Calculated properties

clean Pt(111) compared with amorphous SiO₂ with an OH density of 4.1 nm⁻², initial uptake of MoCl5 after the inhibitor trimethoxy(propyl)silane (100 Pa; a layer with a one-molecule gap in each cell wherever it stays), P_prec = 10 Pa by transition-state theory on optB88-vdW//r2SCAN+rVV10 (no better than guessing on published processes) (remark: r2SCAN+rVV10 missed its lab check on sticking probabilities; first steps on ideal surfaces, not a film's selectivity; one patch of a glass that a learned potential made; the limits are for a further step that takes 1 s or no time; the slab has a lower form; this approach missed its lab check on selectivity; uptake on Pt(111) is rough; uptake on SiO2 may be too low) => minimum log10 ratio of the uptake rate on Pt(111) to that on SiO₂ at 550 °C -2.0, upper bound of log_10(r_Pt(111)/r_SiO₂), r = uptake rate, at 550 °C 1.0